DFT results

1. Mg2CdZnO4 in No. 121: r2SCAN static εr 7.4